Calculated properties

When ordered MoSb0.5P0.5 (Pmn2_1, No. 31) is calculated with SG4, the ΔE_f is -0.30 eV/atom.